AMSET (on r2SCAN's bands) predicts that AgMgZnInTe4 in I-4 (light: sun, lifetime: 1, gap: HSE06, bands: semilocal) has a μe in the photovoltaic cell of 456.6 cm²/Vs and a hole mobility in the cell of 57.0 cm²/Vs. AMSET (on r2SCAN's bands) gives Bi2Mg8Te5 in I-4m2, tetragonal a μe in the photovoltaic cell of 344.7 cm²/Vs and a hole mobility in the cell of 98.9 cm²/Vs.